Computed values

We ran r2SCAN meta-GGA on Ti₂Al (Pnma) and found that its formation energy is -0.34 eV per atom.